First-principles data

Calculations on GaAl2Te3 (gallium aluminum telluride) (C2/m) with hybrid DFT (HSE06) yield a computed band gap of 1.97 eV.
With hybrid DFT (HSE06), we obtain for Ba2CuMgMn2F14 (P-1) a computed band gap of 3.69 eV.
With hybrid DFT (HSE06), we obtain for Cs2KInAs2 (Ibam) a computed band gap of 1.44 eV.
Calculations on LaHPo (P-6m2) with DFT (r2SCAN) yield a computed band gap of 1.93 eV.
Calculations on LaAs2 (lanthanum arsenide) (P21/c) with GW (G₀W₀@HSE06) yield a computed band gap of 0.53 eV.
With DFT (r2SCAN), we obtain for Hf5CuSb3 (hafnium copper antimonide) (P63/mcm) a computed band gap of 0.00 eV.
With DFT (r2SCAN), we obtain for Sr2PdPtN (strontium palladium platinum nitride) (P4/mmm) a computed band gap of 0.00 eV.
Calculations on NdAg2Ge2 (neodymium silver germanide) (I4/mmm) with DFT (r2SCAN) (remark: 4f levels left out) yield a computed band gap of 0.00 eV.
Calculations on Tl3MoF6 (thallium molybdenum fluoride) (R-3m) with hybrid DFT (HSE06) yield a computed band gap of 1.78 eV.
Calculations on Rb2CuSbCl6 (Fm-3m) with hybrid DFT (HSE06) yield a computed band gap of 1.63 eV.
Calculations on zinc-blende BeSe with GW (G₀W₀@r2SCAN) yield a computed band gap of 4.28 eV. In experiments on it, the band gap is 4.2 eV.
Calculations on Bi7Sb5 (bismuth antimonide) (Cm) with hybrid DFT (HSE06) yield a computed band gap of 0.00 eV.
Calculations on CdAs2 (Pna21) with hybrid DFT (HSE06) yield a computed band gap of 1.65 eV. In experiments on CdAs2 (tetragonal, I4122), the band gap is 1.0 eV.
With hybrid DFT (HSE06), we obtain for NiPd14Te (Amm2) a computed band gap of 0.00 eV.
With hybrid DFT (HSE06), we obtain for NaTlO2 (sodium thallium oxide) (R-3m) a computed band gap of 1.84 eV.
Calculations on Rb6BrF5 (C2/m) with hybrid DFT (HSE06) yield a computed band gap of 6.31 eV.